Computed values

We ran r2SCAN+rVV10 on rev-vdW-DF2 geometries on an ordered monolayer of the sulfonic acid C6H6O3S (R-SO3H → RSO3* + ½ H2, R = phenyl) on bare (110)-oriented tantalum surface (remark: this kind of calculation missed its lab check; at one density or more, a packing with broken molecules is lower, so the layer may not last; at one density or more, a ring has leant over, and binds through its carbons) and found that its surface coverage that minimizes the energy per molecule (out of 3.72, 4.35 and 5.21) is 3.72 molecules/nm².
We ran optB88-vdW on rev-vdW-DF2 geometries on an ordered monolayer of the carboxylic acid C7H6O2 (R-COOH → RCOO* + H*, R = phenyl, H* on a surface anion) on alpha-phase Al<sub>2</sub>O<sub>3</sub> with a clean exposed (1-102) plane (remark: this kind of calculation missed its lab check) and found that its energetically most favourable coverage on a per-molecule basis, of 2.74 and 4.11 is 4.11 molecules/nm².
We ran rev-vdW-DF2 on an ordered monolayer of the alkyne C10H18 (R-C≡CH → RCC* + ½ H2, R = octyl) on bare Ir(111) (remark: this kind of calculation missed its lab check) and found that its surface coverage that minimizes the energy per molecule (out of 3.93, 4.49 and 5.24) is 3.93 molecules/nm².
We ran rev-vdW-DF2 on an ordered monolayer of the carboxylic acid C13H26O2 (R-COOH → RCOO* + ½ H2, R = dodecyl) on bare WC(0001), ending in W (remark: this kind of calculation missed its lab check; at one density or more, a carboxylate has bent over, and binds through its carbon too) and found that its surface coverage that minimizes the energy per molecule (out of 3.9, 4.55 and 5.47) is 5.47 molecules/nm².
We ran r2SCAN+rVV10 on rev-vdW-DF2 geometries on an ordered monolayer of the carboxylic acid C19H38O2 (R-COOH → RCOO* + H*, R = octadecyl, H* on a surface anion) on clean AlN(10-10) (remark: this kind of calculation missed its lab check) and found that its surface coverage that minimizes the energy per molecule (out of 2.59, 3.24 and 4.32) is 3.24 molecules/nm².
When an ordered monolayer of the amine C10H6F17N (R-NH2 → RNH2*, R = 1H,1H,2H,2H-perfluorodecyl) on clean rutile TiO<sub>2</sub>(110) slab is calculated with r2SCAN+rVV10 on rev-vdW-DF2 geometries (remark: this kind of calculation missed its lab check; sensitive to the slab's thickness), the surface coverage that minimizes the energy per molecule (out of 2.09, 2.61 and 3.49) is 2.09 molecules/nm².
When an ordered monolayer of the carboxylic acid C9H18O2 (R-COOH → RCOO* + ½ H2, R = octyl) on bare (111)-oriented aluminum surface is calculated with rev-vdW-DF2 (remark: this kind of calculation missed its lab check), the surface coverage that minimizes the energy per molecule (out of 3.63, 4.15 and 4.84) is 3.63 molecules/nm².
We ran BEEF-vdW on rev-vdW-DF2 geometries on an ordered monolayer of the alcohol C18H38O (R-OH → RO* + H*, R = octadecyl, H* on a surface anion) on clean GaN(10-10) (remark: this kind of calculation missed its lab check) and found that its surface coverage that minimizes the energy per molecule (out of 2.43, 3.04 and 4.06) is 4.06 molecules/nm².
When an ordered monolayer of the sulfonic acid C12H26O3S (R-SO3H → RSO3* + ½ H2, R = dodecyl) on bare (111)-oriented silver surface is calculated with BEEF-vdW on rev-vdW-DF2 geometries (remark: this kind of calculation missed its lab check), the surface coverage that minimizes the energy per molecule (out of 3.47, 3.97 and 4.63) is 3.97 molecules/nm².
When an ordered monolayer of the phosphonic acid C8H19O3P (R-PO(OH)2 → RPO3H* + H*, R = octyl, H* on a surface anion) on β-Ga<sub>2</sub>O<sub>3</sub>, clean (010) surface is calculated with r2SCAN+rVV10 on rev-vdW-DF2 geometries (remark: this kind of calculation missed its lab check; at one density or more, protons moved, so the layer isn't quite the equation's product; at one density or more, includes a rearrangement of the surface), the surface coverage that minimizes the energy per molecule (out of 1.46, 2.91 and 4.37) is 1.46 molecules/nm².
We ran r2SCAN+rVV10 on rev-vdW-DF2 geometries on an ordered monolayer of the amine C6H7N (R-NH2 → RNH2*, R = phenyl) on clean RuAl(110) (remark: this kind of calculation missed its lab check; r2SCAN+rVV10's magnetism here may be an artefact; at one density or more, a ring has leant over, and binds through its carbons) and found that its energetically most favourable coverage on a per-molecule basis, of 3.19 and 3.99 is 3.19 molecules/nm².
When an ordered monolayer of the carboxylic acid C12H25NO2 (R-COOH → RCOO* + ½ H2, R = 11-aminoundecyl) on clean TiN(100) is calculated with BEEF-vdW on rev-vdW-DF2 geometries (remark: this kind of calculation missed its lab check), the surface coverage that minimizes the energy per molecule (out of 3.2, 3.74 and 4.48) is 3.74 molecules/nm².
We ran BEEF-vdW on rev-vdW-DF2 geometries on an ordered monolayer of the thiol C7H8S (R-SH → RS* + H*, R = benzyl, H* on a surface anion) on adsorbate-free monoclinic ZrO<sub>2</sub>(-111) surface (remark: this kind of calculation missed its lab check; at one density or more, protons moved, so the layer isn't quite the equation's product) and found that its energetically most favourable coverage on a per-molecule basis, of 2.25 and 4.51 is 2.25 molecules/nm².
When an ordered monolayer of the sulfonic acid C4H10O3S (R-SO3H → RSO3* + H*, R = butyl, H* on a surface anion) on bare tetragonal SrTiO3(001), TiO2-ended is calculated with r2SCAN+rVV10 on rev-vdW-DF2 geometries (remark: this kind of calculation missed its lab check), the surface coverage that minimizes the energy per molecule (out of 2.2, 3.3 and 4.95) is 3.30 molecules/nm².
When an ordered monolayer of the alkyne C14H26 (R-C≡CH → RCC* + ½ H2, R = dodecyl) on bare (111)-oriented platinum surface is calculated with rev-vdW-DF2 (remark: this kind of calculation missed its lab check), the surface coverage that minimizes the energy per molecule (out of 3.75, 4.28 and 5) is 3.75 molecules/nm².
When an ordered monolayer of the alcohol C12H26O (R-OH → RO* + ½ H2, R = dodecyl) on bare (100)-oriented copper surface is calculated with r2SCAN+rVV10 on rev-vdW-DF2 geometries (remark: this kind of calculation missed its lab check), the surface coverage that minimizes the energy per molecule (out of 3.94, 4.51 and 5.26) is 5.26 molecules/nm².